DFT results

compound; symmetry; system; functional; remark; result; expt.
hexagonal Hf4AlC2Se; P-6m2; neutral Se vacancy, simulation box of 32 atoms; HSE; -; density of states within about 0.4 eV of the Fermi level 0.218 states/eV per atom; -
triclinic AuSe6Br2; P-1; I replacing Br, substitution level 1/6; HSE06+D3(BJ); doubtful: it includes the strain energy of another functional's geometry; substitution energy 0.02 eV; -
tetragonal YScRuAg; P4mm; (110) face, 7.0 Å thick film; r²SCAN+rVV10; -; work function 3.75 eV; -
monoclinic Y2Pd2Cu3; C2/m; (100) face, 8.9 Å thick film; DFT-LDA; -; density of states within about 0.2 eV of the Fermi level 0.530 states/eV per atom; -
monoclinic BaAl2O4 (barium aluminum oxide); P21/m; -; r²SCAN; -; energy of formation -3.24 eV per atom; BaAl2O4 (hexagonal, P63): formation enthalpy -2324.2 kJ/mol (298 K)
orthorhombic Mg2GeO4 (magnesium orthogermanate); Fddd; (001) face, 10.8 Å thick film; GGA-PBEsol; -; computed band gap 2.91 eV; Mg2GeO4 (spinel, Fd-3m): optical gap 5.1 eV (film, spectroscopic ellipsometry)
orthorhombic Ti6VRh5; Cmmm; (010) face, 19.3 Å thick film; r²SCAN; -; density of states within about 0.2 eV of the Fermi level 0.735 states/eV per atom; -
rhombohedral Ta5Ti2C7; R-3m; Sc replacing Ti, 25% Sc-doped; r²SCAN+SOC; -; density of states within about 0.4 eV of the Fermi level 0.270 states/eV per atom; -
rhombohedral KSmS2; R-3m; (11-20) face, 4.1 Å thick film; GGA-PBEsol; -; "mean distance to the nearest neighbour 2.738 Å; distance between the film's outermost nuclei 2.217 Å; shortest distance between two atoms 2.617 Å"; -
rhombohedral US2Cl2; R-3m; -; HSE06+D3(BJ); -; volume 26.3 Å³ per atom; -
ScFeC2; P4/nmm; (100) surface, 9.9 Å film; r²SCAN; -; "mean distance to the nearest neighbour 1.758 Å; distance between the film's outermost nuclei 8.494 Å; shortest distance between two atoms 1.294 Å"; -
Hg2Mg2Zn2SSe5; Cm; -; r²SCAN; -; energy of formation -0.84 eV per atom; -
cubic dilithium sulfide; -; (110) face, 8.0 Å thick film; vdW-DF; -; ionization potential 5.42 eV; -
ZrAgAl; -; (100) film, about 11 Å thick, with Zn for the outermost Ag; HISS; -; work function 3.55 eV; -
wurtzite manganese monoselenide; -; (10-10) face, 3.6 Å thick film; HSE; not the ground state; largest spin moment on one atom 4.560 μB; -
tetragonal KMnCl3 (potassium manganese trichloride); P4/mbm; -; PET-OMat-S (machine-learned potential); not the ground state; bulk modulus 32 GPa; -
MgPd5Zn2; I4/mmm; neutral Pd vacancy (13-fold site), 32-atom cell; HSE; -; density of states within about 0.4 eV of the Fermi level 0.178 states/eV per atom; -
hexagonal Ca3IrAl3Si2; P-62m; (10-10) face, 5.9 Å thick film; r²SCAN+rVV10; -; density of states within about 0.2 eV of the Fermi level 1.150 states/eV per atom; -
trigonal BeZn2Se2Te; P3m1; (11-20) face, 4.0 Å thick film; r²SCAN; -; electron affinity 2.85 eV; -
trigonal ordered Ta1.5Nb0.5CN; P3m1; neutral C antisite on the N site (next to 4 Ta), 32-atom cell, chemical potentials of the pure elements; r²SCAN+rVV10; doubtful: it includes the strain energy of another functional's geometry; defect formation energy 1.69 eV; -
tetragonal Cs2CaI2Cl2; I4/mmm; -; GGA-PBEsol; -; volume 44.9 Å³ per atom; -
tetragonal Zr2Si (dizirconium silicide); I4/mcm; -; HSE; -; density of states within about 0.4 eV of the Fermi level 0.381 states/eV per atom; -
orthorhombic GdRu2B2; Fddd; (010) face, 8.9 Å thick film; HSEsol; -; "density of states within about 0.2 eV of the Fermi level 0.278 states/eV per atom; spin polarisation near the Fermi level 10.06 %; largest spin moment on one atom 7.082 μB"; -
ZrIr3B4; P63/m; Hf substituting for Zr, 25% Hf; r²SCAN; -; density of states within about 0.4 eV of the Fermi level 0.256 states/eV per atom; -
Mo4S2Se3Te3; P1; neutral Se vacancy (site 1 of 3), 24-atom cell, from the pure elements; DFT-LDA; doubtful: it includes the strain energy of another functional's geometry; defect formation energy 3.23 eV; -
TiNi5; -; (010)-oriented film, around 10 angstroms thick, outermost nickel swapped out for copper; WC; -; density of states within about 0.2 eV of the Fermi level 0.830 states/eV per atom; -
orthorhombic Ti5Ni6Al; Immm; (001) face, 12.0 Å thick film; GGA-PBEsol; -; surface energy 2.13 J/m²; -
monoclinic Zr5Ta3C4; Cm; -; HSE; -; energy of formation -0.69 eV per atom; -
trigonal ordered Cd0.5Zn0.5Se0.875Te0.125; P3m1; neutral Se vacancy (site 5 of 7), simulation box of 48 atoms; HSE; -; "computed widest gap near the Fermi level 0.276 eV; computed gap between filled and empty levels 0.276 eV; net spin moment of the cell 0.003 μB; largest spin moment on one atom 0.000 μB"; -
Nb3Br8 (triniobium octabromide); -; 2D form; GGA-PBEsol; -; work function 4.36 eV; -
CsLaTe2; R-3m; neutral La vacancy, 28-atom cell, from the pure elements; TM; doubtful: it includes the strain energy of another functional's geometry; defect formation energy 7.61 eV; -
tetragonal IrCo2Al; P4/mmm; (110) face, 9.2 Å thick film; MS-PBEl; -; computed band gap 0.00 eV; -